DFT results

| Crystal | Symmetry | Functional | Result |
|---|---|---|---|
| trigonal TiNaIO₆ | P3̄1c, #163 | r²SCAN shifted to the HSE06 gap | refractive index perpendicular to the c axis at 589 nm 2.03; index of refraction for c-polarized light (589 nm) 1.83 |
| orthorhombic AgCsSe₄ | P2₁2₁2₁, #19 | r²SCAN+rVV10 shifted to the HSE06 gap | RI at 589 nm (along a) 3.46; refractive index along the b axis at 589 nm 3.18; index of refraction for c-polarized light (589 nm) 2.86 |
| monoclinic SbAsO₄ | P2₁/c, #14 | r²SCAN shifted to the HSE06 gap | refractive index along the b axis at 589 nm 2.02; refractive index at 589 nm at 6° to the c axis 2.08; refractive index (589 nm, nearly ⊥ bc plane) 2.14 |
| monoclinic Nb₂Na₅F₁₃ | C2/m, #12 | r²SCAN shifted to the HSE06 gap | index of refraction at 17° to the b-axis for a wavelength of 589 nm 1.49; refractive index at 589 nm at 13° to the c axis 1.51; refractive index at 589 nm in a direction 16° from the a axis 1.52 |
| rhombohedral IrSm₂K₂O₇ | R3̄c, #167 | r²SCAN shifted to the HSE06 gap | refractive index perpendicular to the c axis at 589 nm 3.05; index of refraction for c-polarized light (589 nm) 2.99 |
| rhombohedral VTl₂CsCl₆ | R3̄, #148 | r²SCAN+U+rVV10 shifted to the HSE06 gap | refractive index perpendicular to the c axis at 589 nm 1.87; index of refraction for c-polarized light (589 nm) 1.89 |
| tetragonal ZrCs₂I₂Br₄ | I4/mmm, #139 | r²SCAN+rVV10 shifted to the HSE06 gap | refractive index perpendicular to the c axis at 589 nm 2.05; index of refraction for c-polarized light (589 nm) 2.15 |
| orthorhombic iridium disulphide (IrS₂) | Pnma, #62 | r²SCAN shifted to the HSE06 gap | RI at 589 nm (along a) 4.83; refractive index along the b axis at 589 nm 4.35; index of refraction for c-polarized light (589 nm) 4.15 |
| rhombohedral NiKP₃O₉ | R3, #146 | r²SCAN+U shifted to the HSE06 gap | refractive index perpendicular to the c axis at 589 nm 1.55; index of refraction for c-polarized light (589 nm) 1.53 |
| tetragonal PaSrNa₂F₈ | I4̄m2, #119 | r²SCAN shifted to the HSE06 gap | refractive index perpendicular to the c axis at 589 nm 1.46; index of refraction for c-polarized light (589 nm) 1.47 |
| triclinic Fe₂BeBr₈ | P1, #1 | r²SCAN+U+rVV10 shifted to the HSE06 gap | refractive index at 589 nm at 19° to the c axis 2.00; refractive index at 589 nm in a direction 39° from the a axis 2.12; index of refraction at 29° to the b-axis for a wavelength of 589 nm 2.20 |
| tetragonal BeNa₂GeTe₄ | I4̄, #82 | r²SCAN+rVV10 shifted to the HSE06 gap | refractive index perpendicular to the c axis at 589 nm 3.11; index of refraction for c-polarized light (589 nm) 3.00 |